Computed values

| Formula | Symmetry | Method | Result |
|---|---|---|---|
| Rb2ZrAs2 | #72 | r2SCAN+rVV10 | nearest neighbours (Zr–As) 2.61 Å; nearest neighbours (Rb–As) 3.46 Å |
| Ni3CuAl4 | P4/mmm | r²SCAN | formation energy -0.6 eV per atom |
| AgSnTe3 | #12 | HSE06 | calculated band gap with spin-orbit coupling 0.00 eV |
| C8H16N6S2 | #15 | HSE06 | calculated least direct gap 2.81 eV; calculated band gap with spin-orbit coupling 2.67 eV |